DFT results

| crystal | symmetry | case | theory | remark | result |
|---|---|---|---|---|---|
| Hg2AlGa3Se4 | Cm | - | DFT-PBEsol | - | mass per unit volume 5.969 g cm⁻³; a-axis length 22.02 Å; b-axis length 3.734 Å; lattice parameter c 6.474 Å; β angle of the conventional unit cell 94.92 deg; Ga–neighbour distance averaged over the 4 closest atoms 2.461 Å |
| beta-dialuminium titanium pentaoxide | - | - | DFT-r2SCAN | - | calculated electronic band gap 3.47 eV |
| rhombohedral TiSi3C4 | R3m, rhombohedral | - | PET-OMAD-S (machine-learned potential) | - | heat of formation -0.17 eV atom⁻¹ |
| orthorhombic Ti3NiPd2Ge3 | Amm2, orthorhombic | - | DFT-r2SCAN | - | DOS within ~0.2 eV of EF 0.491 states/eV per atom |
| InGa2AlAs4 | Pmm2 | -1.6% biaxial strain in the (001) plane | PET-OMAD-S (machine-learned potential) | - | volume per atom 23.7 Å³ per atom |
| hexagonal MoCu2Al | P6_3/mmc, hexagonal | - | DFT-r2SCAN | - | calculated electronic band gap 0.00 eV |
| tetragonal SrPbSe2 | P4/mmm, tetragonal | - | DFT-PBEsol | doubtful | average high-frequency dielectric constant 12.98; zero-frequency electronic refractive index (directional average) 3.603 |
| tetragonal HfTi3Ta4Ge4 | I4mm, tetragonal | - | r²SCAN+SOC | - | heat of formation -0.51 eV atom⁻¹ |
| Sc2Cu2GeSn | P3m1 | - | PET-OMAD-S (machine-learned potential) | without LO-TO splitting | highest optical phonon frequency at Γ 266 cm^-1 |
| rhombohedral Hf2InC (hafnium indium carbide) | R3m, rhombohedral | - | DFT-PBEsol | - | basal-plane ρλ 15.54 10⁻¹⁶ Ω m²; c-axis resistivity scaling figure of merit (ρ0λ) 146.8 10⁻¹⁶ Ω m²; total energy with respect to the P63/mmc structure 25.90 meV/atom |
| orthorhombic In3Ga2Sb3Te3 | Pmm2, orthorhombic | - | PET-OMat-S (machine-learned potential) | - | isotropic aggregate VS 1.600 km/s; ΘD (elastic) 160.8 K |
| rhombohedral Cd3Zn2SeTe4 | R3m, rhombohedral | - | Stillinger-Weber (force field) | - | elastic modulus C44 18.60 GPa; Hill-averaged Poisson ratio 0.306; polycrystalline longitudinal sound velocity 3.672 km/s; isotropic aggregate VS 1.942 km/s; ΘD (elastic) 207.2 K |
| La2YTl3Se6 | C2/m | - | DFT-r2SCAN | - | average high-frequency dielectric constant 7.020; zero-frequency electronic refractive index (directional average) 2.650 |
| rhombohedral LaScIn2O6 | R-3, rhombohedral | uniaxial strain ∥ [11-20]: +1.6% | DFT-HSE06 | - | calculated lowest direct bandgap 4.462 eV |
| tetragonal HfTa2Nb3C6 | P4mm, tetragonal | - | PET-MAD-S 1.6 (machine-learned potential) | - | volume per atom 11.4 Å³ per atom |
| trigonal GaAlPSb | P3m1, trigonal | - | DFT-HSE06 | - | calculated electronic band gap 0.88 eV |